Calculations on nickel substituting for germanium in zincblende Ge₀.₅Si₀.₅ (space group F4̄3m) (ordered host, 1×10²⁰ defects per cm³ in charge state 0) with PBEsol (partly with r²SCAN force constants) + T-matrix and Boltzmann transport (remark: the same calculation in r2SCAN missed its lab check; rough, as its electronic state depends on the k-points; the real, disordered material conducts heat much less well; the force constants are rough) yield a lattice thermal conductivity at 300 K with a boundary scattering length of 20 nm of 6.58 W/(m K), a lattice thermal conductivity at 300 K with a boundary scattering length of 100 nm of 11.9 W/(m K) and a lattice thermal conductivity at 300 K with a boundary scattering length of 1000 nm of 16.9 W/(m K).

Calculations on gold substituting for silicon in 4H-SiC (polytype 4H, site Si(h), charge state 0, 3 unpaired e⁻, defect conc. 1E20/cm³, avg. over directions) with PBEsol (partly with r²SCAN force constants) + T-matrix and Boltzmann transport (remark: the same calculation in r2SCAN missed its lab check; leaves out scattering by the defect's spin or reorientation; from a small supercell, whose images affect the defect strongly) yield a lattice thermal conductivity at 300 K with a boundary scattering length of 20 nm of 25.0 W/(m K), a lattice thermal conductivity at 300 K with a boundary scattering length of 100 nm of 53.9 W/(m K) and a lattice thermal conductivity at 300 K with a boundary scattering length of 1000 nm of 85.1 W/(m K).

With r²SCAN + T-matrix and Boltzmann transport, we obtain for C on Si's site in β-Si3N4 (space group P63/m) (neutral, averaged over directions) (remark: this method missed its lab check; this method makes the pure crystal's conductivity far too high) a κ_lat(300 K) at a defect concentration of 1×10¹⁷ cm⁻³ of 205 W/(m K), a κL at 300 K with 1 × 10¹⁸ defects/cm³ of 204 W/(m K), a lattice thermal conductivity (LTC) with 1 × 10^19 defects/cm^3 at T = 300 K of 198 W/(m K), a lattice thermal conductivity (LTC) with 1 × 10^20 defects/cm^3 at T = 300 K of 159 W/(m K) and a κ_lat(300 K) at a defect concentration of 1×10²¹ cm⁻³ of 82.3 W/(m K).

Calculations on germanium substituting for aluminum in sapphire (Al₂O₃) (charge state +1, free-carrier scattering neglected, directionally averaged) with PBEsol (partly with r²SCAN force constants) + T-matrix and Boltzmann transport (remark: the same calculation in r2SCAN missed its lab check on dopants that give free carriers; the defect's scattering is probably a little low) yield a κ_lat(300 K) at a defect concentration of 1×10¹⁷ cm⁻³ of 36.5 W/(m K), a κL at 300 K with 1 × 10¹⁸ defects/cm³ of 36.4 W/(m K), a lattice thermal conductivity (LTC) with 1 × 10^19 defects/cm^3 at T = 300 K of 35.8 W/(m K), a lattice thermal conductivity (LTC) with 1 × 10^20 defects/cm^3 at T = 300 K of 31.7 W/(m K) and a κ_lat(300 K) at a defect concentration of 1×10²¹ cm⁻³ of 20.1 W/(m K).

With PBEsol (partly with r²SCAN force constants) + T-matrix and Boltzmann transport, we obtain for sulfur substituting for oxygen in bixbyite In₂O₃ (space group Ia3̄) (charge state 0, 1×10²⁰ defects per cm³) (remark: the same calculation in r2SCAN missed its lab check) a lattice thermal conductivity at 300 K with a boundary scattering length of 20 nm of 3.34 W/(m K), a lattice thermal conductivity at 300 K with a boundary scattering length of 100 nm of 5.45 W/(m K) and a lattice thermal conductivity at 300 K with a boundary scattering length of 1000 nm of 9.12 W/(m K).

With r²SCAN + T-matrix and Boltzmann transport, we obtain for C on Be's site in wurtzite BeO (space group P63mc) (charge +2, no free-carrier scattering, 1e20 defects/cm³, averaged over directions) (remark: this method missed its lab check on dopants that give free carriers; the defect's scattering is probably a little low) a κL (300 K, defect IFC perturbation only) of 178 W/(m K).

With r²SCAN + T-matrix and Boltzmann transport, we obtain for Pb on Al's site in wurtzite AlN (space group P63mc) (charge +1, no free-carrier scattering, 1e20 defects/cm³, averaged over directions) (remark: this method missed its lab check on dopants that give free carriers) a lattice thermal conductivity at 300 K with defect scattering from the mass difference only of 118 W/(m K).

With r²SCAN + T-matrix and Boltzmann transport, we obtain for a chlorine interstitial in Si-I (1E20 defects/cc, defect charge +1, free-carrier scattering off) (remark: this method missed its lab check on dopants that give free carriers; rough, as an atom is too loosely held to be harmonic) a lattice thermal conductivity at 300 K with a boundary scattering length of 20 nm of 14.1 W/(m K), a lattice thermal conductivity at 300 K with a boundary scattering length of 100 nm of 28.5 W/(m K) and a lattice thermal conductivity at 300 K with a boundary scattering length of 1000 nm of 49.7 W/(m K).

Calculations on a substitutional sulfur atom in cubic diamond (C) (q = +1, S = 1/2, no scattering by free electrons or holes) with HSE06 (partly with r²SCAN force constants) + T-matrix and Boltzmann transport (remark: the same calculation in r2SCAN missed its lab check on dopants that give free carriers; leaves out scattering by the defect's spin or reorientation; from a small supercell, whose images affect the defect strongly; the force constants are rough) yield a κ_lat(300 K) at a defect concentration of 1×10¹⁷ cm⁻³ of 2590 W/(m K), a κL at 300 K with 1 × 10¹⁸ defects/cm³ of 2390 W/(m K), a lattice thermal conductivity (LTC) with 1 × 10^19 defects/cm^3 at T = 300 K of 1610 W/(m K) and a lattice thermal conductivity (LTC) with 1 × 10^20 defects/cm^3 at T = 300 K of 657 W/(m K).

Calculations on a phosphorus interstitial in rocksalt MgO (1E20 defects/cc, defect charge +3, free-carrier scattering off) with PBEsol (partly with r²SCAN force constants) + T-matrix and Boltzmann transport (remark: the same calculation in r2SCAN missed its lab check on dopants that give free carriers; the defect's scattering is probably a little low) yield a lattice thermal conductivity at 300 K with a boundary scattering length of 20 nm of 12.8 W/(m K), a lattice thermal conductivity at 300 K with a boundary scattering length of 100 nm of 17.8 W/(m K) and a lattice thermal conductivity at 300 K with a boundary scattering length of 1000 nm of 23.0 W/(m K).

With HSE06 (partly with r²SCAN force constants) + T-matrix and Boltzmann transport, we obtain for an arsenic interstitial in zincblende BN (1E20 defects/cc, defect charge -1, free-carrier scattering off) (remark: the same calculation in r2SCAN missed its lab check on dopants that give free carriers; the defect's scattering is probably a little low; from a small supercell, whose images affect the defect strongly) a lattice thermal conductivity at 300 K with defect scattering from force-constant changes only (defect mass neglected) of 371 W/(m K).

With PBEsol (partly with r²SCAN force constants) + T-matrix and Boltzmann transport, we obtain for an oxygen interstitial in cubic BAs (space group F4̄3m) (uncharged) (remark: the same calculation in r2SCAN missed its lab check; from a small supercell, whose images affect the defect strongly; rough, as an atom is too loosely held to be harmonic) a κ_lat(300 K) at a defect concentration of 1×10¹⁷ cm⁻³ of 1240 W/(m K), a κL at 300 K with 1 × 10¹⁸ defects/cm³ of 1140 W/(m K), a lattice thermal conductivity (LTC) with 1 × 10^19 defects/cm^3 at T = 300 K of 680 W/(m K), a lattice thermal conductivity (LTC) with 1 × 10^20 defects/cm^3 at T = 300 K of 214 W/(m K) and a κ_lat(300 K) at a defect concentration of 1×10²¹ cm⁻³ of 78.2 W/(m K).

With HSE06 (partly with r²SCAN force constants) + T-matrix and Boltzmann transport, we obtain for copper substituting for gallium in zincblende GaAs (1E20 defects/cc, defect charge -2, free-carrier scattering off) (remark: the same calculation in r2SCAN missed its lab check on dopants that give free carriers; the change in the bonds probably reaches beyond the atoms calculated) a lattice thermal conductivity at 300 K with defect scattering from the mass difference only of 46.0 W/(m K).

With PBEsol (partly with r²SCAN force constants) + T-matrix and Boltzmann transport, we obtain for Ag on In's site in zinc-blende InP (space group F-43m) (charge -2, no free-carrier scattering, 1e20 defects/cm³) (remark: the same calculation in r2SCAN missed its lab check on dopants that give free carriers; the defect's scattering is probably a little low; the change in the bonds probably reaches beyond the atoms calculated) a lattice thermal conductivity at 300 K with a boundary scattering length of 20 nm of 3.65 W/(m K), a lattice thermal conductivity at 300 K with a boundary scattering length of 100 nm of 8.11 W/(m K) and a lattice thermal conductivity at 300 K with a boundary scattering length of 1000 nm of 16.9 W/(m K).

Calculations on titanium substituting for gallium in beta-Ga₂O₃ (Ga_oct site, charge state +1, n_def = 1 × 10²⁰ cm⁻³, scattering by free carriers not included, isotropic average) with HSE06 (partly with r²SCAN force constants) + T-matrix and Boltzmann transport (remark: the same calculation in r2SCAN missed its lab check on dopants that give free carriers; the defect's scattering is probably a little low; the change in the bonds probably reaches beyond the atoms calculated) yield a κL (300 K, defect IFC perturbation only) of 15.6 W/(m K).

With r²SCAN + T-matrix and Boltzmann transport, we obtain for a substitutional yttrium atom in alpha-Ge (charge state -1, off-center Y, free-carrier scattering neglected) (remark: this method missed its lab check on dopants that give free carriers; rough, as an atom is too loosely held to be harmonic) a κ_lat(300 K) at a defect concentration of 1×10¹⁷ cm⁻³ of 59.9 W/(m K), a κL at 300 K with 1 × 10¹⁸ defects/cm³ of 56.9 W/(m K), a lattice thermal conductivity (LTC) with 1 × 10^19 defects/cm^3 at T = 300 K of 44.2 W/(m K) and a lattice thermal conductivity (LTC) with 1 × 10^20 defects/cm^3 at T = 300 K of 20.8 W/(m K).